First-principles data

Formula	System	Method	Remark	Binding energy of the Co 2p3/2 photoemission line (zero at the Fermi level, calibrated using one measured line) [eV]
bare CoSi2(111), ending in a Si-Co-Si trilayer	surface Co atom (bonded to 7 Si, and to C of the adsorbate; 0.3 Å below the adsorbate-free surface's top heavy atom) beside reacted Mo(CO)6 (split into C5MoO5 (on Co and Si) and CO (on Co)), coverage 0.91 per nm²	r2SCAN ΔSCF on r2SCAN+rVV10 geometries	its lab check passed, but had no case like this; its calibration, in a metal, may not carry over; other products may be lower	779.08
clean (0001) surface of cobalt	surface Co atom (bonded to 9 Co, and to Cl and Mo of the adsorbate; 0.1 Å above the adsorbate-free surface's top heavy atom; one of 4 alike) beside intact adsorbed MoCl5, adsorption density 1.19 nm⁻²	RPBE ΔSCF on r2SCAN+rVV10 geometries	its lab check passed, but had no case like this; its calibration, in a metal, may not carry over; at best metastable, as a reacted form is lower; about the mean of a spin-split line	778.12